DFT results

Crystal; Case; Functional; Remark; E_vac − E_VBM [eV]
VReS4; sheet; rSCAN; -; 5.86
WSSe; free-standing 2D crystal; GGA-PBE; doubtful; 5.77
GeCrTe3; sheet; GGA-PBEsol; -; 4.87
Ge2CO2; free-standing 2D crystal, biaxially strained in plane by +3%; PBE0@PBE; -; 8.79